{"compound": "Rb2 Se5", "space_group": "C2/m", "method": "DFT-PBEsol", "me* [mₑ]": 0.38}
{"compound": "O8 Si1 Sr1 V2", "space_group": "P-3", "method": "DFT-r2SCAN", "remark": "doubtful", "me* [mₑ]": 3.69}
{"compound": "Ge3 Se8 Sn1", "space_group": "C2", "method": "DFT (LDA)", "me* [mₑ]": 0.26}
{"compound": "Cs1 Hg2 Se1 Te3 Tl1", "space_group": "P1", "method": "DFT-PBEsol", "me* [mₑ]": 0.33}